Simulation summary

compound, case, theory, remark, result
gas-phase reaction Al(CH3CH(CH2)CH3)2(N(CH3)2) → Al(CH3CH(CH2)CH2)(CH3CH(CH2)CH3) + HN(CH3)2, -, transition-state theory on PBE0-D3(BJ) with Lindemann falloff, the same calculation in ωB97M-V missed its lab check on main-group rates; the saddle lies below the separated products, lg(k/s⁻¹) at 300 °C in 100 Pa of N₂ -1.4
non-crystalline SiO₂ with 1 mol of OH per 6 mol of Si (simulation cell Si₃₆O₇₅H₆), "reaction Si-O + HCl → Si-Cl + H-O of one molecule with one Si-O bond, scission of one 1.61 Å bond chosen for its low-energy product, with 4 O around the attacked silicon and 2 Si subtending 141° at the leaving oxygen", transition-state theory on r²SCAN+rVV10, not checked against measurements; the glass is a bond-switching model; may be several orders of magnitude too high; no tunnelling or back reaction, "lg k at 25 °C (rate constant k in s⁻¹, reactant molecule already beside the bond) -10.1; lg r at 25 °C (reaction frequency r per bond in s⁻¹, gas uptake equilibrated at 1 bar) -13.7"
outward diffusion of O at the Ir(111) surface, "the most weakly bound atom of an adsorbed layer of 5.2 O atoms/nm² (3 per cell), with the others left on the surface, from its most stable site up to 2.15 Å deep to that on the surface", BEEF-vdW + harmonic transition-state theory on rescaled rev-vdW-DF2 geometries and vibrations, "not checked against measurements; rough, as the saddle is mainly a motion of other atoms", log₁₀[k(200 °C)/s⁻¹] 10.9; log₁₀[k(300 °C)/s⁻¹] 11.3; log₁₀[k(400 °C)/s⁻¹] 11.6
H out-diffusion at Al-terminated RuAl(100), "H_sub → H_ads without quantum tunneling, 1.4 atoms nm⁻², minimum-energy sites, subsurface site taken within the first 2.15 Å", BEEF-vdW + harmonic transition-state theory on rescaled rev-vdW-DF2 geometries and vibrations, "not checked against measurements; has an imaginary mode, so a lower structure may lie near", log₁₀[k(200 °C)/s⁻¹] 4.9; log₁₀[k(300 °C)/s⁻¹] 6.0; log₁₀[k(400 °C)/s⁻¹] 6.7
gas-phase reaction NH2CH2CH2NH2 → CH2CHNH2 + NH3, -, transition-state theory on PBE0-D3(BJ) with Lindemann falloff, the same calculation in ωB97M-V missed its lab check on main-group rates, lg(k/s⁻¹) at 300 °C in 100 Pa of N₂ -13.1
gas-phase reaction Mo(CH2CHCH2)4 → Mo(CH2CHCH2)2(CH2CHCH) + CH3CHCH2, -, transition-state theory on ωB97M(2)//PBE0-D3(BJ) with Lindemann falloff, the same calculation in ωB97M-V missed its lab check on main-group rates, lg(k/s⁻¹) at 300 °C in 100 Pa of N₂ -7.7
N out-diffusion at the Ni/Si-terminated NiSi(111) surface, "axes b < a < c, the most weakly bound atom of an adsorbed layer of 5.2 N atoms/nm² (4 per cell), with the others left on the surface, from its most stable site up to 2.15 Å deep to that on the surface", rev-vdW-DF2 + harmonic transition-state theory, "not checked against measurements; the layer reconstructs the surface, and other reconstructions may be lower", log₁₀[k(200 °C)/s⁻¹] 8.5; log₁₀[k(300 °C)/s⁻¹] 9.3; log₁₀[k(400 °C)/s⁻¹] 9.8
amorphous Na2Si2O5, "reaction Si-O + H2O → Si-OH + H-O of one molecule with one Si-O bond, at one 1.57 Å bond picked for a low transition state, with the attacked Si bonded to 4 O, and the leaving O to 1 Si and 3 Na at angles of 92°, 100° and 147° to the bond", transition-state theory on r²SCAN+rVV10, "not checked against measurements; a learned potential made the glass; other bonds change too; may be several orders of magnitude too high; the search is unsure in glasses with a metal; includes the molecule's move from another atom, where it may react more easily; the attacked bond doesn't fully break; no tunnelling or back reaction", "lg k at 25 °C (rate constant k in s⁻¹, reactant molecule already beside the bond) 2.7"